DFT-PBEsol run on Ti3C2 (P63/mmc), at 8 GPa (remark: doubtful) finished: density of states N(E) averaged over approximately E_F ± 0.2 eV = 0.287 states/eV per atom
DFT-PBEsol run on MnFeTe2 (P-3m1), -1% isotropic strain within the (0001) plane finished: density of states N(E) averaged over approximately E_F ± 0.2 eV = 0.618 states/eV per atom, spin polarisation near the Fermi level = -2.33 %, largest local magnetic moment (spin contribution) = 3.383 μ_B, E(ε) − E(0) = 1.976 meV per atom, mean in-plane normal stress in the tension-positive convention = -1.551 GPa
PBE+SOC run on rock-salt HfC finished: density of states N(E) averaged over approximately E_F ± 0.2 eV = 0.135 states/eV per atom
LDA (VWN) run on NbSnS3Se (P3m1) finished: density of states N(E) averaged over approximately E_F ± 0.2 eV = 0.531 states/eV per atom
LDA (VWN) run on MoReSe4 (P-6m2), under 3 GPa finished: density of states N(E) averaged over approximately E_F ± 0.2 eV = 0.493 states/eV per atom
DFT (LDA) run on ScVMo2 (P2/m) finished: density of states N(E) averaged over approximately E_F ± 0.2 eV = 1.014 states/eV per atom, average Fermi velocity = 3.790 10⁵ m/s
DFT (LDA) run on FeS (P4/nmm), +1.6% biaxial (001) strain at constant perpendicular cell length finished: density of states N(E) averaged over approximately E_F ± 0.2 eV = 0.542 states/eV per atom, average Fermi velocity = 2.919 10⁵ m/s, E(ε) − E(0) = 6.523 meV per atom, mean in-plane normal stress in the tension-positive convention = 4.291 GPa
LAK run on AuTlSe2 (I-4m2), -1% isotropic strain within the (001) plane finished: density of states N(E) averaged over approximately E_F ± 0.2 eV = 0.704 states/eV per atom, average Fermi velocity = 3.933 10⁵ m/s
PW91 run on PtCu (Cmmm) (remark: doubtful) finished: density of states N(E) averaged over approximately E_F ± 0.2 eV = 0.450 states/eV per atom
DFT-PBE run on β-Ti finished: density of states N(E) averaged over approximately E_F ± 0.2 eV = 2.304 states/eV per atom, average Fermi velocity = 2.971 10⁵ m/s
DFT-PBE run on InGaNSb (R3m) finished: density of states N(E) averaged over approximately E_F ± 0.2 eV = 0.205 states/eV per atom
rev-vdW-DF2 run on GeSi3C4 (Pmm2), at 4 GPa finished: density of states N(E) averaged over approximately E_F ± 0.2 eV = 0.182 states/eV per atom
optB88-vdW run on TiHfSe4 (P-3m1) (remark: doubtful) finished: density of states N(E) averaged over approximately E_F ± 0.2 eV = 0.163 states/eV per atom
DFT-r2SCAN run on Re3Al (Cmcm) finished: density of states N(E) averaged over approximately E_F ± 0.2 eV = 0.676 states/eV per atom
DFT-PBE run on Fe2Co3Pd3 (P4mm) finished: density of states N(E) averaged over approximately E_F ± 0.2 eV = 0.769 states/eV per atom, spin polarisation near the Fermi level = -56.24 %, largest local magnetic moment (spin contribution) = 2.983 μ_B
GFN1-xTB (tight binding) run on NbMoS2Se2 (P-6m2), -1.5% biaxial strain in the (0001) plane (remark: doubtful: it relaxed to a cell whose proportions differ from the given one's by over 8%) finished: density of states N(E) averaged over approximately E_F ± 0.2 eV = 0.857 states/eV per atom, E(ε) − E(0) = 3.671 meV per atom, mean in-plane normal stress in the tension-positive convention = -2.384 GPa